With PBEsol, we obtain for the band of the Si-O stretch of O bonded to Hf and Si (mixed with the antisymmetric Hf-O stretch of O bonded to Hf and Si; the lower in wavenumber of 2 such; one mode per cell) at the reacting site after the step (O)2HfCl2* + H2O → (O)2HfCl(OH)* + HCl (earlier: HfCl4 binds at O-H and loses Cl as HCl, then the grafted group loses Cl as HCl to another O-H) on amorphous SiO2 with a surface OH density of 4.1 nm⁻² (1.5 nm² cell) (remark: one small patch, and a learned potential made the glass; the product may have lower forms) a mean bond length ⟨r⟩ of the stretching bonds of 1.608 Å.